First-principles data

formula  symmetry  functional  remark  maximum on-site magnetic moment [Bohr magnetons]  J_s [T]  absolute spin polarisation at the Fermi level [%]  energy of the lowest non-ferromagnetic order relative to the ferromagnetic state [meV per magnetic atom]
Y3Ru3GeAs2  P-62m  r²SCAN  the magnetic order is undecided  0.07  0.01  16  1.1